PBEsol predicts that interstitial N at the Σ5 (310)[001] symmetric tilt grain boundary in bcc Mo (1 N atom per 0.31 nm² of GB, loaded normal to the GB at 0 K, lateral dimensions fixed, 52-site bicrystal, minimum width 5.2 Å, GB spacing 13 Å, strain relative to the clean bicrystal length, tension positive) (remark: not fully relaxed; a rearranged structure's, as it has already given way in part) has a normal stress σ_n (ε = 15%) of 19.2 GPa, a normal stress σ_n (ε = 18%) of 18.1 GPa and a normal stress σ_n (ε = 21%) of 18.4 GPa.
r²SCAN gives the Mn_Zn defect in zinc oxide (ZnO) (q = +1, 4 unpaired spins) a Mn displacement from the ideal lattice site of 0.05 Å.